Simulation summary

[SCAN] AlZn3ScO6 in No. 160, at 1.5 GPa: theoretical smallest direct gap = 2.553 eV
[HSE06 hybrid DFT] GaIn3P3Sb in No. 8: theoretical smallest direct gap = 0.273 eV
[GW (G₀W₀@PBEsol)] Zn2HgCdSe4 in No. 6: theoretical smallest direct gap = 1.017 eV
[HSE06 hybrid DFT] Ga3BP4 in No. 121, at 3 GPa: theoretical smallest direct gap = 1.894 eV
[r2SCAN meta-GGA] Sn5S2Se2Te in No. 160: theoretical smallest direct gap = 0.286 eV
[evGW@r²SCAN] SiGe3N4O2 in No. 1: theoretical smallest direct gap = 6.263 eV
[HSE06 hybrid DFT] Zn4CdS2Se3 in No. 44: theoretical smallest direct gap = 2.234 eV, hole mass (harmonic mean over directions) = 0.378 m_e
[DFT (PBEsol)] SnSrSb2O8 in No. 12: theoretical smallest direct gap = 1.546 eV